Q: What does DFT (r2SCAN) give for monoclinic Ba2La2NiAs4 (Pm)?
A: The formation enthalpy is -1.32 eV per atom.

Task: estimate the r2SCAN+rVV10 result for orthorhombic Rh3SbTe5 (Pnma).
Answer: formation enthalpy -0.50 eV per atom

Task: estimate the DFT (r2SCAN) result for monoclinic ordered AgGa0.5Al0.5O2 (P2/c).
Answer: formation enthalpy -1.80 eV per atom

Q: What does DFT (r2SCAN) give for Ag4GaVO6 (Pmn21)?
A: The formation enthalpy is -1.18 eV per atom.

Q: What does r2SCAN+rVV10 give for monoclinic LaYSiS5 (C2/c)?
A: The formation enthalpy is -1.83 eV per atom.

Q: What does DFT (r2SCAN) give for triclinic Ca3Fe3As5P (P-1)?
A: The formation enthalpy is -0.76 eV per atom.

Task: estimate the hybrid DFT (HSE06) result for rhombohedral Fe2MoO6 (R3m).
Answer: formation enthalpy -1.73 eV per atom

Q: What does r2SCAN+rVV10 give for monoclinic Ag2BiGeO5 (P2_1/c)?
A: The formation enthalpy is -1.00 eV per atom.

Task: estimate the DFT (r2SCAN) result for Er2Re4Mn3B6 (R-3m).
Answer: formation enthalpy -0.45 eV per atom

Task: estimate the r2SCAN+rVV10 result for TiRu2O7 (Pnma).
Answer: formation enthalpy -1.75 eV per atom

Q: What does DFT (r2SCAN) give for FePd6Pt (Fm-3m)?
A: The formation enthalpy is -0.09 eV per atom.

Q: What does r2SCAN+U give for TiV2O6 (P2/c)?
A: The formation enthalpy is -2.73 eV per atom.

Q: What does DFT (r2SCAN) give for monoclinic NbGa3B2 (Pm)?
A: The formation enthalpy is -0.30 eV per atom.

Q: What does revTPSS give for cubic YMgCu4 (F-43m)?
A: The formation enthalpy is -0.20 eV per atom.

Task: estimate the r2SCAN+rVV10 result for orthorhombic Zn3O2S (Pmc2_1).
Answer: formation enthalpy -1.37 eV per atom

Q: What does DFT (r2SCAN) give for monoclinic Dy2PdGeO6 (P2_1/c)?
A: The formation enthalpy is -2.60 eV per atom.

Q: What does DFT (r2SCAN) give for orthorhombic MnCoGa6 (Cmmm)?
A: The formation enthalpy is -0.14 eV per atom.

Q: What does DFT (r2SCAN) give for VFeRuGe (F-43m)?
A: The formation enthalpy is -0.25 eV per atom.

Task: estimate the DFT (r2SCAN) result for cubic Co3GaC (Pm-3m).
Answer: formation enthalpy 0.03 eV per atom

Task: estimate the DFT (r2SCAN) result for trigonal Ti4RuGe (P3m1).
Answer: formation enthalpy -0.43 eV per atom

Task: estimate the DFT (r2SCAN) result for monoclinic RaAg2Au4 (C2/c).
Answer: formation enthalpy -0.34 eV per atom

Task: estimate the r2SCAN+rVV10 result for orthorhombic Sc2Si2N4Se (Amm2).
Answer: formation enthalpy -1.56 eV per atom

Q: What does DFT (r2SCAN) give for rhombohedral CrNiSi2 (R3)?
A: The formation enthalpy is -0.30 eV per atom.

Q: What does DFT (r2SCAN) give for orthorhombic Ba6Si (Cmcm)?
A: The formation enthalpy is -0.15 eV per atom.